Within hybrid DFT (HSE06), F substituting for Cl in KLiPdCl6 in P312 (1 in 36) is found to have a substitution energy of -1.50 eV.

Iodine at the selenium position in W3Se2Te4 in P-6m2, hexagonal (1 in 8) was studied in MACE-MPA-0 (machine-learned potential) (remark: doubtful: it includes the strain energy of another functional's geometry), where its substitution energy equals 0.98 eV.

Zirconium at the ytterbium position (site 1 of 3) in Yb7Au3 in P63mc, hexagonal (1 in 28) was studied in AM05 (remark: doubtful: it includes the strain energy of another functional's geometry), where its substitution energy equals 1.51 eV.

Within PET-OMAD-S (machine-learned potential), magnesium at the zinc position in CaPtZnAl2 in I4mm, tetragonal (1 in 9) is found to have a substitution energy of 0.72 eV.